Within hybrid DFT (HSE06), hexagonal ZrNi₇ (P6̄m2) (on the lattice of NbNi7) is found to have a theoretical bandgap energy of 0.0 eV.